Simulation summary

r²SCAN+rVV10 predicts that the reaction Si-O + H2O → Si-OH + H-O of one molecule with one Si-O bond in phosphosilicate glass with one P to eight Si (modelled as Si32P4O74) (at one 1.65 Å bond picked for a low product, with the attacked Si bonded to 4 O, and the leaving O to 1 P and 1 Si at an angle of 130° to the bond, before the molecule comes) (remark: the glass is a bond-switching model) has an atoms-in-molecules (AIM) charge on the Si undergoing attack of 3.27 e and a QTAIM charge of the leaving O atom of -1.58 e.
r²SCAN+rVV10 predicts that the reaction Si-N + HF → Si-F + H-N of one molecule with one Si-N bond in hydrogenated amorphous silicon carbonitride (a-SiCN:H, 39 at.% H, Si₃₆N₂₂C₂₈H₅₄ cell) (at one 1.73 Å bond picked as typical, with the attacked Si bonded to 1 H and 3 N, and the leaving N to 3 Si at angles of 100° and 131° to the bond, before the molecule comes) (remark: the glass is a bond-switching model) has an atoms-in-molecules (AIM) charge on the Si undergoing attack of 3.00 e and a QTAIM charge of the leaving N atom of -2.30 e.